Computed values

[r²SCAN] Nb2GaC MAX phase in P63/mmc, +1.2% biaxial strain in the (11-20) plane (remark: without LO-TO splitting): highest Γ-point phonon frequency = 635 1/cm
[N12] Ba2IrZnN in P4/mmm, +1% uniaxial strain along [110]: DOS near EF (about ±0.2 eV) = 0.470 states/eV per atom, strain energy per atom = 0.136 meV/atom, uniaxial stress σ (positive in tension) = 0.190 GPa
[LAK] ordered Sr2AsBr0.5I0.5 in #166 (remark: doubtful: it includes the strain energy of another functional's geometry): formation energy = -1.8 eV/atom
[CHGNet 0.3.0 (machine-learned potential)] A15 Mo3Sn in Pm-3n, -1% biaxial strain in the (001) plane (remark: without LO-TO splitting): highest Γ-point phonon frequency = 178 1/cm
[HSE06] BaCdPt2In in F222: computed E_gap = 0.0 eV
[SevenNet-l3i5 (machine-learned potential)] GeSnSe2 in P4/mmm: average volume per atom = 26 Å3/atom
[N12] AuIrO2 in #194 (remark: without LO-TO splitting): highest Γ-point phonon frequency = 622 1/cm
[HSE06] CuSe2V in #186: average volume per atom = 17 Å3/atom